{"compound": "clean molybdenum (110) surface", "system": "Mo(CO)6 adsorbed on a full inhibitor layer of CF3COOH (bound by CF3COOH → C2OF3* + O* + ½ H2; 3.9 per nm²), 1.54 nm² cell", "method": "r²SCAN+rVV10", "d_min(O_molecule–F_inhibitor) [angstrom]": 2.81, "Mo height of the precursor above the pristine layer's top heavy atom [angstrom]": 2.0, "adsorbate net charge from Bader analysis [e]": 0.01}